| compound | case | functional | remark | thermochemical threshold energy at 0 K [eV] |
|---|---|---|---|---|
| the gas-phase ion-pair formation e⁻ + SiH3(OSiMe3) → SiH3⁻ + OSiMe3⁺ (rearranged) + e⁻ | - | ωB97M-V//ωB97X-D3(BJ) | not checked against measurements | 10.00 |
| dissociative electron ionisation of an isolated MoSF$_3$ molecule into MoF$_3$⁺, atomic sulfur and 2 outgoing electrons | - | r2SCAN-D4//ωB97X-D3(BJ) | not checked against measurements | 13.53 |
| gas-phase dissociative electron attachment e⁻ + SiH2(NMe3) → SiH2⁻ + NMe3 | - | r2SCAN-D4//ωB97X-D3(BJ) | not checked against measurements | 0.11 |
| dissociative electron ionisation of an isolated ZrCl$_4$(NH$_3$) molecule into ZrCl$_3$(NH$_3$)⁺, atomic chlorine and 2 outgoing electrons | - | ωB97M-V//ωB97X-D3(BJ) | not checked against measurements | 11.00 |
| gas-phase DEA channel BH$_3$(PH$_3$) + e⁻ → BH$_2$(PH$_3$)⁻ (rearranged) + H | - | r2SCAN-D4//ωB97X-D3(BJ) | not checked against measurements | 1.02 |
| gas-phase dissociative electron attachment e⁻ + C6H5Cl → Ph⁻ + Cl | parent molecule: chlorobenzene | CCSD(T)//ωB97X-D3(BJ) | not checked against measurements | 3.00 |
| the gas-phase dissociative ionization e⁻ + ZrCl(NH2) → ZrCl⁺ + NH2 + 2 e⁻ | - | CCSD(T)//ωB97X-D3(BJ) | not checked against measurements; a ground state's spin is unsure | 11.06 |
| the gas-phase dissociative electron attachment e⁻ + Cl2O → ClO⁻ + Cl | - | CCSD(T)//ωB97X-D3(BJ) | not checked against measurements | -0.83 |
| the gas-phase dissociative ionization e⁻ + SnMe2(iPr) → SnMe2 + iPr⁺ + 2 e⁻ | - | B2GP-PLYP-D3(BJ)//ωB97X-D3(BJ) | not checked against measurements | 8.64 |
| electron-induced loss of a singly charged oxygen cation from gas-phase NbO(NH$_2$)$_3$ leaving neutral Nb(NH$_2$)$_3$ and 2 free electrons | - | B2GP-PLYP-D3(BJ)//ωB97X-D3(BJ) | not checked against measurements; a structure keeps a stray imaginary mode | 21.78 |
| gas-phase dissociative electron attachment e⁻ + Cu(OtBu) → Cu⁻ + OtBu | - | B2GP-PLYP-D3(BJ)//ωB97X-D3(BJ) | not checked against measurements | 1.65 |
| gas-phase dissociative ionization e⁻ + InCl(NEtMe) → In(NEtMe)⁺ + Cl + 2 e⁻ | - | r2SCAN-D4//ωB97X-D3(BJ) | not checked against measurements | 9.36 |
| gas-phase dissociative ionization e⁻ + Sn(O)Me → SnO + CH3⁺ + 2 e⁻ | - | CCSD(T)//ωB97X-D3(BJ) | not checked against measurements | 10.20 |
| electron-induced loss of a singly charged hydrogen cation from gas-phase SnH$_3$I leaving neutral SnH$_2$I and 2 free electrons | - | r2SCAN-D4//ωB97X-D3(BJ) | not checked against measurements | 16.56 |
| gas-phase dissociative ionization e⁻ + MoO(Me-amd) → MoO + Me-amd⁺ (rearranged) + 2 e⁻ | Me-amd: N,N'-dimethylacetamidinato | PBE0-D3(BJ)//ωB97X-D3(BJ) | not checked against measurements | 12.68 |
| gas-phase dissociative ionization e⁻ + GaMe(OMe) → Ga(OMe)⁺ + CH3 + 2 e⁻ | - | ωB97M-V//ωB97X-D3(BJ) | not checked against measurements | 9.76 |
| gas-phase ion-pair formation e⁻ + n-C3F7OCF=CF2 → CF2OCFCF2⁺ + C2F5⁻ + e⁻ | parent molecule: perfluoro(propyl vinyl ether) | PBE0-D3(BJ)//ωB97X-D3(BJ) | not checked against measurements | 9.93 |
| the gas-phase dissociative ionization e⁻ + TaF5(AsH3) → TaF5⁺ + AsH3 + 2 e⁻ | - | PBE0-D3(BJ)//ωB97X-D3(BJ) | not checked against measurements | 13.71 |
| gas-phase DEA pathway of Rh(SiH$_3$)(CO)$_3$ with Rh(SiH$_3$)(CO)$_2$⁻ as the ionic fragment and CO as the neutral fragment | - | B2GP-PLYP-D3(BJ)//ωB97X-D3(BJ) | not checked against measurements | -0.23 |
| the gas-phase dissociative ionization e⁻ + MoH2Cl3 → MoHCl3⁺ + H + 2 e⁻ | - | CCSD(T)//ωB97X-D3(BJ) | not checked against measurements | 10.80 |
| gas-phase dissociative electron attachment e⁻ + SnMe3(OCH2CF3) → SnMe2(OCH2CF3)⁻ + CH3 | - | r2SCAN-D4//ωB97X-D3(BJ) | not checked against measurements | 0.45 |
| gas-phase dissociative ionization e⁻ + SiF(NHMe) → SiF + NHMe⁺ (rearranged) + 2 e⁻ | - | CCSD(T)//ωB97X-D3(BJ) | not checked against measurements | 10.38 |
| gas-phase dissociative electron attachment e⁻ + Nb(NtBu)(NEt2)2 → Nb(NEt2)2 + NtBu⁻ | - | r2SCAN-D4//ωB97X-D3(BJ) | not checked against measurements | 4.90 |
| the gas-phase ion-pair formation e⁻ + SiF2Br2 → SiF2Br⁺ + Br⁻ + e⁻ | - | PBE0-D3(BJ)//ωB97X-D3(BJ) | not checked against measurements | 9.24 |